{"formula": "diamond cubic elemental silicon", "case": "substitutional Co impurity, charge -1, spin 1, about Cs symmetry, nucleus: Si with 4 Si at 2.34 to 2.36 Å, 3.9 Å from the atom with the most spin", "xc": "PBEsol on HSE06 geometries", "net spin on the atom (in its Voronoi cell) [electrons]": 0.028}
{"formula": "4H-carborundum", "case": "substitutional Cl on the C site next to an O interstitial defect, 4H polytype, charge 0, spin 1/2, on the quasi-cubic site of C, about Cs symmetry, nucleus: Si with 4 C at 1.90 to 1.91 Å, 3.38 Å from the atom with the most spin", "xc": "r2SCAN on HSE06 geometries", "net spin on the atom (in its Voronoi cell) [electrons]": 0.017}